Simulation summary

Q: What does PET-MAD-S 1.6 (machine-learned potential) give for Al6Ga3ZrHf2 (space group Fmmm, No. 69) (+1.6% biaxial strain parallel to (001))?
A: The energy relative to the unstrained cell is 7.545 meV/atom and the mean in-plane stress, positive in tension is 4.239 GPa.

Task: estimate the MACE-MPA-0 (machine-learned potential) result for tetragonal SiS2 (space group I-42d) (+1.6% biaxial strain in the (100) plane).
Answer: energy relative to the unstrained cell 2.460 meV/atom and mean in-plane stress, positive in tension 1.034 GPa

Q: What does PET-OMAD-S (machine-learned potential) give for Cu2Y2Zn2As3P (space group Cm, No. 8) (under biaxial strain of +2% in the (001) plane, other dimensions fixed)?
A: The energy relative to the unstrained cell is 8.351 meV/atom and the mean in-plane stress, positive in tension is 3.497 GPa.

Q: What does HSE06 give for Mo2CaO5 (space group P21/m, No. 11) (under biaxial strain of +3% in the (100) plane, other dimensions fixed)?
A: The energy relative to the unstrained cell is 21.93 meV/atom and the mean in-plane stress, positive in tension is 8.316 GPa.